Calculated properties

Within r²SCAN+rVV10, KMn2SbSe (space group I4mm) is found to have an electron effective mass of 1.32 m₀.

Within r²SCAN+rVV10, RbFeSe2 (space group C2/c) is found to have an electron effective mass of 4.55 m₀.

stannite-type Cu2ZnSiSe4 was studied in r²SCAN, where its electron effective mass equals 0.14 m₀.

Within r²SCAN+D4, MoO3 (space group C222_1) is found to have an electron effective mass of 0.31 m₀.

CaSnO3 (space group R-3) was studied in r²SCAN, where its electron effective mass equals 0.40 m₀.

Cs4BaAs2 (space group P42/mcm) was studied in r²SCAN+rVV10, where its electron effective mass equals 0.27 m₀.

Rb2Hg3Se4 (space group Cm) was studied in r²SCAN+rVV10, where its electron effective mass equals 0.17 m₀.

K2LuScS4 (space group P2/c) was studied in r²SCAN, where its electron effective mass equals 0.73 m₀.

Within r²SCAN+rVV10, HgGeSe3 (space group C222_1) is found to have an electron effective mass of 0.16 m₀.

GePH (space group P3m1) was studied in HSE06 with spin-orbit coupling where it matters, where its electron effective mass equals 0.29 m₀.

Within r²SCAN+rVV10, HfSb2O6 (space group P3) is found to have an electron effective mass of 0.68 m₀.

Ga2SiO5 (space group P-1) was studied in r²SCAN, where its electron effective mass equals 0.36 m₀.